Calculated properties

rhombohedral Cl6K2PbSn (space group R3) was studied in r2SCAN meta-GGA, where its lowest zone-center optical phonon frequency (negative if imaginary) equals 52.44 cm^-1, its ⟨ε_∞⟩ equals 3.280, its mean long-wavelength refractive index equals 1.811 and its optical birefringence (extraordinary minus ordinary) equals -0.031. Within PET-OMat-S (machine-learned potential), CaNiPdSi2 (space group I-4m2) is found to have a lowest zone-center optical phonon frequency (negative if imaginary) of 132.6 cm^-1. Within DFT (PBEsol), monoclinic BBaCuSe3 (space group C2/m) (at 6 gigapascals) is found to have a lowest zone-center optical phonon frequency (negative if imaginary) of -50.53 cm^-1. PbCd2SeTe2 (space group Cm) was studied in PET-OMAD-S (machine-learned potential), where its lowest zone-center optical phonon frequency (negative if imaginary) equals 25.11 cm^-1. tetragonal HfRu2Si2 (space group I4/mmm) was studied in DFT (PBEsol), where its lowest zone-center optical phonon frequency (negative if imaginary) equals 83.09 cm^-1. tetragonal CuO (space group P42/mmc) was studied in CHGNet 0.3.0 (machine-learned potential), where its lowest zone-center optical phonon frequency (negative if imaginary) equals 128.0 cm^-1. orthorhombic CdCs2La2Se6Zn (space group Amm2) was studied in DFT (PBEsol), where its lowest zone-center optical phonon frequency (negative if imaginary) equals 26.68 cm^-1, its ⟨ε_∞⟩ equals 5.489 and its mean long-wavelength refractive index equals 2.343. Within DFT (PBEsol), orthorhombic NbSi2 (space group Cmcm) (under biaxial strain of +2.4% in the (001) plane, other dimensions fixed) is found to have a lowest zone-center optical phonon frequency (negative if imaginary) of 89.10 cm^-1. MnP-type GeNi (uniaxial strain ∥ [001]: +2%) was studied in HSE06 hybrid DFT, where its lowest zone-center optical phonon frequency (negative if imaginary) equals 107.2 cm^-1. Within DFT (PBEsol), scheelite-type O4ScV (under biaxial strain of +1.5% in the (001) plane, other dimensions fixed) is found to have a lowest zone-center optical phonon frequency (negative if imaginary) of 171.0 cm^-1, a ⟨ε_∞⟩ of 6.100, a mean long-wavelength refractive index of 2.470 and an optical birefringence (extraordinary minus ordinary) of -0.175. Y3H3I2ClBr3 (space group Cm) was studied in PET-OMat-S+D3(BJ) (machine-learned potential), where its lowest zone-center optical phonon frequency (negative if imaginary) equals 83.62 cm^-1. orthorhombic B2C2Mg (space group Pnnm) was studied in r2SCAN meta-GGA, where its lowest zone-center optical phonon frequency (negative if imaginary) equals 151.8 cm^-1, its ⟨ε_∞⟩ equals 7.704 and its mean long-wavelength refractive index equals 2.776. Within DFT (PBEsol), cubic InSbSn (space group F-43m) is found to have a lowest zone-center optical phonon frequency (negative if imaginary) of 62.68 cm^-1. Within MACE-MPA-0 (machine-learned potential), hexagonal HW (space group P63/mmc) is found to have a lowest zone-center optical phonon frequency (negative if imaginary) of 118.9 cm^-1. rhombohedral BiGe2SbSe5 (space group R3m) was studied in rVV10, where its lowest zone-center optical phonon frequency (negative if imaginary) equals 23.90 cm^-1. Within DFT (PBEsol), tetragonal F2Ni2OSe2Sr2 (space group I4/mmm) (at 12 gigapascals) is found to have a lowest zone-center optical phonon frequency (negative if imaginary) of 102.3 cm^-1. Within r²SCAN+rVV10, ZrWSe3Te (space group P3m1) is found to have a lowest zone-center optical phonon frequency (negative if imaginary) of 26.45 cm^-1. orthorhombic As4PdSr3 (space group Immm) ((001)-plane biaxial strain: +1.2%) was studied in r2SCAN meta-GGA, where its lowest zone-center optical phonon frequency (negative if imaginary) equals 49.16 cm^-1. Within r2SCAN meta-GGA, orthorhombic Ag4Cd2GaIn (space group Cmmm) is found to have a lowest zone-center optical phonon frequency (negative if imaginary) of 20.90 cm^-1. Within optPBE-vdW, monoclinic Se2Te (space group C2) (uniaxial strain ∥ [010]: +1.6%) (remark: doubtful: it relaxed to a cell whose proportions differ from the given one's by over 8%) is found to have a lowest zone-center optical phonon frequency (negative if imaginary) of 97.75 cm^-1. Within HSEsol, rhombohedral Al3As2B2P3 (space group R3m) ((0001)-plane biaxial strain: -0.75%) is found to have a lowest zone-center optical phonon frequency (negative if imaginary) of 66.20 cm^-1. trigonal Ge2P2Te5 (space group P-3m1) was studied in BEEF-vdW, where its lowest zone-center optical phonon frequency (negative if imaginary) equals -116.0 cm^-1. Within r2SCAN meta-GGA, tetragonal O4ScTa (space group I-4m2) (uniaxial strain ∥ [001]: -0.75%) is found to have a lowest zone-center optical phonon frequency (negative if imaginary) of 104.3 cm^-1, an isotropic average of the lattice thermal conductivity tensor at 300 K of 14.09 W/(m K), a κ_lat ⊥ c at 300 K of 18.77 W/(m K), a lattice contribution to the c-axis thermal conductivity at 300 K of 4.705 W/(m K) and an isotopically pure lattice thermal conductivity κ_pure at 300 K, averaged over x, y and z of 14.09 W/(m K). tetragonal NbSc2Zn (space group P4/mmm) ((100)-plane biaxial strain: -2.4%) was studied in PET-OMat-S (machine-learned potential), where its lowest zone-center optical phonon frequency (negative if imaginary) equals 119.4 cm^-1.